Calculated properties

With DFT-PBEsol, we obtain for the band of the bend of OH bonded to Si (mixed with the Si-O stretch of OH bonded to Si; motion of the slab's own bonds; the lower in wavenumber of 2 such; one mode per cell) at the reacting site before the step O-SiMe3* + Al2Me6 → O-Al2Me5* + SiMe4 (earlier: SiMe3(NMe2) binds at O-H and loses NMe2 as HNMe2) on OH-terminated α-cristobalite SiO$_2$(101) with 4.9 single Si-OH groups per nm² (cell area 1.6 nm²) (remark: not checked against measurements; rough, from few k-points) an absolute IR intensity A per cell (E ∥ surface, both directions summed) of 86 km/mol.